First-principles data

Mo3SnTe8 [Pm, #6], isolated sheet, 1-layer-thick film
functional: LDA
electronic DOS in a window of about ±0.2 eV centered on the Fermi energy: 0.446 states/eV per atom

ordered Sc0.8In0.2N [R-3m, #166], neutral O_i center, simulation box of 30 atoms
functional: LDA
computed maximum bandgap in the neighbourhood of the Fermi energy: 0.748 eV
computed energy gap between occupied and unoccupied states: 0.748 eV

Al13Ge2P12As3 [Cm, #8], small pair separation
functional: rSCAN
remark: doubtful: it includes the strain energy of another functional's geometry
E(pair) − E(isolated defects): -0.012 eV

α-MoO3, isolated sheet, 2-layer slab
functional: rev-vdW-DF2
cleavage energy: 0.28 J/m2

Cd2SSe [P3m1], neutral Cd vacancy (site 2 of 6), 36-atom cell, from the pure elements
functional: BLYP
remark: doubtful: it includes the strain energy of another functional's geometry
defect formation enthalpy ΔHf: 3.25 eV

CsLuS2(11-20) slab [R-3m, #166], thickness t = 8.1 Å
functional: HSE06@PBE
electron affinity χ: 1.49 eV

ordered Sr0.5Ca0.5Zn2P2 [C2/m, #12]
functional: GGA-PBEsol
computed energy gap: 0.71 eV

ordered SnGe1.5Si0.5N4 [Pm, #6], neutral V_Sn center (site 2 of 2), simulation box of 28 atoms
functional: GGA-PBE
highest spin magnetic moment among all atomic sites: 0.547 μ_B

TiTa2NbC4 [P2/m, #10], Hf_Ta center (site 2 of 2), 25% Hf doping
functional: LDA
electronic DOS in a window of about ±0.4 eV centered on the Fermi energy: 0.322 states/eV per atom

MnNiCl4, isolated sheet
functional: GGA-PBE
highest spin magnetic moment among all atomic sites: 4.616 μ_B

HfZrSe4, neutral Hf-on-Zr antisite in a sheet, 36-atom cell
functional: HSE06
VBM depth below vacuum: 5.99 eV

2H-WTe2 [P6_3/mmc, #194], isolated sheet, 3-layer slab
functional: vdW-DF2
CBM effective mass: 0.33 mₑ

cubic ZrOS(001) slab, thickness t = 11.5 Å
functional: LDA
computed energy gap: 1.82 eV

InGaP2 [P3m1], neutral P vacancy (site 1 of 6), 36-atom cell, from the pure elements
functional: GGA-PBE
defect formation enthalpy ΔHf: 2.17 eV

Hf2ZrSnO8 [I-42m, #121]
functional: GGA-PBEsol
remark: doubtful: the cell and its end members may not have kept one structure
mixing energy relative to HfZrO4 and HfSnO4 in the P-4m2 structure: -7.930 meV per atom

TiTaSi4(010) slab [Amm2, #38], thickness t = 5.3 Å
functional: MACE-MPA-0 (machine-learned potential)
E_surf: 2.09 J/m2